Formula; Case; Functional; Remark; Intrinsic coercive field from the maximum slope of the switching path, forward [MV/cm]; Ec (intrinsic, max. path slope, backward) [MV/cm]
polar o-phase Hf0.5Zr0.5O2 (Pca21, No. 29) with S at an anion-site fraction of 6.25%; cell relaxed to zero stress, single Hf16Zr16O60S4 SQS, all units switched together through Pbcm, oxygen penetrating the cation planes; r2SCAN; "the same calculation in r2SCAN+rVV10 missed its lab check; real films switch at far lower fields"; 9.0; 9.1
polar o-HfO2 with 6.25% of the cations replaced by Er and 1.56% of the O sites left vacant as compensation; (001)-oriented film at -2% epitaxial strain, biaxial, one Hf30Er2O63 special quasirandom structure, uniform switching through the t-phase; PBEsol; "the same calculation in r2SCAN+rVV10 missed its lab check; real films switch at far lower fields"; 14.3; 10.8
wurtzite ZnO with 25% Cd on the cation sublattice; Zn36Cd12O48 SQS (one configuration), (0001) film strained biaxially by -1%, homogeneous +P to -P or reverse switching through the layered hexagonal structure; PBEsol; "the same calculation in r2SCAN+rVV10 missed its lab check; real films switch at far lower fields"; 37.6; 36.2
polar o-Hf0.5Zr0.5O2 with 6.25% of the cations replaced by Sr and 3.12% of the O sites left vacant as compensation; (111) thin film, in-plane biaxial strain -2%, one Hf15Zr15Sr2O62 quasirandom supercell, homogeneous ferroelectric switching along the Pbcm path in which O²⁻ penetrates the cation planes; LDA; "the same calculation in r2SCAN+rVV10 missed its lab check; real films switch at far lower fields"; 15.7; 18.6